First-principles data

compound; case; theory; remark; BE(Hf 4f7/2) relative to E_vac of the surface prior to adsorption (single-line experimental calibration) [eV]
a-HfO2 (6.7 F/nm²); "surface Hf atom (bonded to 5 O and F, and to Cl of the adsorbate; 3.3 Å below the adsorbate-free surface's top heavy atom) beside intact adsorbed AlMe2Cl, θ = 0.84 nm⁻²"; PBEsol ΔSCF on r²SCAN+rVV10 geometries; "its lab check passed, but had no case like this; one small patch, and a learned potential made the glass; the surface is metastable, as it has a lower form; its calibration, in a metal, may not carry over; less sure for a transition metal in a compound"; 22.30